First-principles data

crystal & symmetry & system & theory & remark & result \\
\hline
Cu1 Er3 S7 Sn1 & P63 & aluminum atom occupying a tin lattice site (Al_Sn) & r2SCAN with HSE06 band edges & further charges may be stable & N_unpaired (q = 0) 1; N_unpaired (q = -1) 0.00 \\
wurtzite AlN & P63mc & interstitial Ni & r2SCAN with HSE06 band edges & - & N_unpaired (q = +2) 2; N_unpaired (q = +1) 1; N_unpaired (q = 0) 0.00; N_unpaired (q = -1) 1 \\
ordered Hg0.5Cd0.5S & Pna21 & sulfur antisite on the mercury site (S_Hg) & r2SCAN+rVV10 with HSE06 band edges & - & N_unpaired (q = +2) 0.00; N_unpaired (q = +1) 1; N_unpaired (q = 0) 0.00; N_unpaired (q = -2) 0.00 \\
B2 O5 Pb2 & P1 & bismuth atom occupying a lead lattice site (Bi_Pb), site 1a at 0.75 0.49 0.17 & r2SCAN with HSE06 band edges & further charges may be stable & N_unpaired (q = +1) 0.00; N_unpaired (q = 0) 1; N_unpaired (q = -1) 0.00 \\
N3 W1 Y1 & P21/m & native yttrium interstitial (Y_i) & r2SCAN with HSE06 band edges & - & N_unpaired (q = +3) 0.00; N_unpaired (q = +2) 1; N_unpaired (q = 0) 1 \\
O9 Se2 V2 & P21/c & native vanadium interstitial & r2SCAN+rVV10 with HSE06 band edges & further charges may be stable & N_unpaired (q = +5) 0.00; N_unpaired (q = +4) 1; N_unpaired (q = +3) 2; N_unpaired (q = +2) 3 \\
SrY2O4 & Cmcm & interstitial Y & r2SCAN with HSE06 band edges & further charges may be stable & N_unpaired (q = +3) 0.00; N_unpaired (q = +2) 1 \\
rock-salt BaSe & Fm-3m & N on Se's site & r2SCAN+rVV10 with HSE06 band edges & - & N_unpaired (q = +2) 1; N_unpaired (q = +1) 0.00; N_unpaired (q = 0) 1; N_unpaired (q = -1) 0.00 \\
V2O5 & C2/m & interstitial Li & r2SCAN+rVV10 with HSE06 band edges & further charges may be stable & N_unpaired (q = +1) 0.00; N_unpaired (q = 0) 1 \\
ordered ZnSe0.25S0.75 & P-43m & native selenium interstitial (Se_i) & r2SCAN with HSE06 band edges & - & N_unpaired (q = +2) 0.00; N_unpaired (q = +1) 1; N_unpaired (q = 0) 0.00 \\
BaSi2O5 & Pnma & C on O's site, site 4c at 0.34 0.25 0.04 & r2SCAN with HSE06 band edges & further charges may be stable & N_unpaired (q = +2) 0.00; N_unpaired (q = 0) 2; N_unpaired (q = -1) 1; N_unpaired (q = -2) 0.00 \\
Al1 Cu1 Ge1 S4 & I-4 & antimony atom occupying a germanium lattice site (Sb_Ge) & r2SCAN with HSE06 band edges & - & N_unpaired (q = +1) 0.00; N_unpaired (q = 0) 1; N_unpaired (q = -1) 0.00 \\
Hf1 S3 Sn1 & Pnma & vanadium atom occupying a hafnium lattice site & r2SCAN+rVV10 with HSE06 band edges & - & N_unpaired (q = 0) 1; N_unpaired (q = -1) 2; N_unpaired (q = -2) 3 \\
Ca1 Ge2 Mg1 O6 & C2/c & antimony atom occupying a germanium lattice site (Sb_Ge) & r2SCAN with HSE06 band edges & - & N_unpaired (q = +1) 0.00; N_unpaired (q = 0) 1; N_unpaired (q = -1) 0.00 \\
RbZr2(PO4)3 & R-3c & Nb on Zr's site & r2SCAN with HSE06 band edges & - & N_unpaired (q = +1) 0.00; N_unpaired (q = 0) 1; N_unpaired (q = -1) 2; N_unpaired (q = -2) 3 \\
Al1 Ga1 Se6 Zn3 & R3 & silicon atom occupying a gallium lattice site (Si_Ga) & r2SCAN with HSE06 band edges & - & N_unpaired (q = +1) 0.00; N_unpaired (q = 0) 1; N_unpaired (q = -1) 0.00 \\